Calculated properties

Calculations on alpha-ThSi2-type lanthanum disilicide with r2SCAN yield a plasma energy (a) of 5.1 eV and a plasma energy (c) of 4.7 eV. Calculations on Er4Sb3 (I-43d) with r2SCAN yield a plasma energy of 2.4 eV, a root mean square Fermi speed of 0.25 ×10⁶ m/s, a coupling weighted logarithmic mean phonon energy of 9.5 meV, a coupling weighted root mean square phonon energy of 11 meV, a lambda times mean square phonon energy of 70 meV² and a phonon energy below which half of lambda lies of 9.5 meV.